DFT results

Ge(100)-2×1 with the dangling bond of every dimer atom saturated by one H, etch step (*Ge)2(*GeH)Ge(NH2) + HCl(g) → (*Ge)2GeCl(NH2) + *GeH2 (HCl breaking the Ge-Ge dimer bond), in-plane cell area of 1.28 nm² by RPBE//r²SCAN+rVV10 (remark: r2SCAN+rVV10 missed its lab check on barriers; a higher saddle may lie on the way; a proton is already shared or passed in the adsorbed state) → activation energy from the adsorbed state 1.61 eV